Computed values

Calculations on C3OSn4 (space group R-3m, rhombohedral) with LDA (remark: doubtful: it includes the strain energy of another functional's geometry) yield a ΔHf of 0.6 eV atom⁻¹.

With PBEsol, we obtain for LaPtSn2 (space group P21/m, monoclinic) a ΔHf of -0.9 eV atom⁻¹.

With SOGGA, we obtain for CdOZnZr4 (space group P-1, triclinic) (remark: doubtful: it includes the strain energy of another functional's geometry) a ΔHf of -0.9 eV atom⁻¹.

Calculations on zirconium(IV) sulfide (space group R-3m, rhombohedral) with HSE06+D3(BJ) (remark: doubtful: it includes the strain energy of another functional's geometry) yield a ΔHf of -1.8 eV atom⁻¹. In the lab, ZrS2 (P-3m1) shows a formation enthalpy of -135.3 kcal/mol (298 K).

With LDA, we obtain for Bi2LuY (space group P4/mmm, tetragonal) a ΔHf of -0.9 eV atom⁻¹.

With optB88-vdW, we obtain for Nb6Pt7 (space group R-3m) (remark: doubtful: it includes the strain energy of another functional's geometry) a ΔHf of -0.4 eV atom⁻¹.

Calculations on Zr3PtPdNiGa3 (space group P-62m) with r²SCAN yield a ΔHf of -0.9 eV atom⁻¹.

With HSE06, we obtain for AgCuHgS4Si (space group I-4, tetragonal) a ΔHf of -0.5 eV atom⁻¹.

With r2SCAN+D3(BJ), we obtain for AlP5Sb4 (space group I-4m2, tetragonal) (remark: doubtful: it includes the strain energy of another functional's geometry) a ΔHf of 0.3 eV atom⁻¹.

With PBEsol, we obtain for CoNi3Ti4 (space group Cm, monoclinic) a ΔHf of -0.4 eV atom⁻¹.

With LAK, we obtain for Ru2W3 (space group R-3m, rhombohedral) (remark: doubtful: it includes the strain energy of another functional's geometry) a ΔHf of 0.3 eV atom⁻¹.

With LDA, we obtain for Mo2SSe5Ti (space group P3m1, trigonal) (remark: doubtful: it includes the strain energy of another functional's geometry) a ΔHf of -0.7 eV atom⁻¹.

With AM05, we obtain for MgPb3S3Se (space group R3m, rhombohedral) a ΔHf of -0.7 eV atom⁻¹.

Calculations on B4N2PAs (space group Cm) with LDA (remark: doubtful: it includes the strain energy of another functional's geometry) yield a ΔHf of -0.2 eV atom⁻¹.

With HSE06, we obtain for Co3Cu2Ru2 (space group C2/m, monoclinic) (remark: doubtful: it includes the strain energy of another functional's geometry) a ΔHf of 0.2 eV atom⁻¹.

Calculations on Au4MnTe4 (space group I-42m, tetragonal) with SevenNet-0 (machine-learned potential) (remark: doubtful: it relaxed to a cell whose proportions differ from the given one's by over 8%) yield a ΔHf of -0.1 eV atom⁻¹.

With PBEsol, we obtain for Ca4GeNi4Si3 (space group R3, rhombohedral) a ΔHf of -0.6 eV atom⁻¹.

Calculations on C5TaV4 (space group I4/m, tetragonal) with AM05 (remark: doubtful: it includes the strain energy of another functional's geometry) yield a ΔHf of -0.5 eV atom⁻¹.

Calculations on Al5As4InSb2 (space group P3m1, trigonal) with PET-OMat-S+D3(BJ) (machine-learned potential) yield a ΔHf of -0.2 eV atom⁻¹.

With BEEF-vdW, we obtain for CaGe2P2 (space group R-3m) (remark: doubtful: it includes the strain energy of another functional's geometry) a ΔHf of -0.4 eV atom⁻¹.

Calculations on GeO8Sr4Ti (space group Cmmm, orthorhombic) with PBEsol yield a ΔHf of -2.9 eV atom⁻¹.

With PBEsol, we obtain for Ca3Ga2O6 (space group R-3c, rhombohedral) a ΔHf of -2.4 eV atom⁻¹.

Calculations on AsCa (space group P-62m, hexagonal) with PET-MAD-S 1.6 (machine-learned potential) yield a ΔHf of -1.3 eV atom⁻¹.

Calculations on AuIn3Sb4 (space group P4/mmm, tetragonal) with r²SCAN yield a ΔHf of 0.0 eV atom⁻¹.

Calculations on CaO6Y2Zr (space group R3, rhombohedral) with MACE-MPA-0+D3(BJ) (machine-learned potential) yield a ΔHf of -3.6 eV atom⁻¹.

Calculations on BaHg2 (space group Imma, orthorhombic) with r²SCAN (remark: doubtful: it includes the strain energy of another functional's geometry) yield a ΔHf of -0.6 eV atom⁻¹.

With PET-OMAD-S (machine-learned potential), we obtain for As2Ga5NP2 (space group R3m, rhombohedral) a ΔHf of -0.2 eV atom⁻¹.

With OFR2, we obtain for PdRhV6 (space group Pm-3, cubic) a ΔHf of -0.2 eV atom⁻¹.

Calculations on Al2As5In6N3 (space group R3m, rhombohedral) with r²SCAN yield a ΔHf of -0.2 eV atom⁻¹.

With HSE06, we obtain for InPd4Sn (space group Cmmm, orthorhombic) a ΔHf of -0.7 eV atom⁻¹.

With PBEsol, we obtain for PbCd2SnSe4 (space group Fmmm) a ΔHf of -0.5 eV atom⁻¹.

With PET-OMat-S (machine-learned potential), we obtain for BaBiCuS2Se (space group Cmcm, orthorhombic) a ΔHf of -0.9 eV atom⁻¹.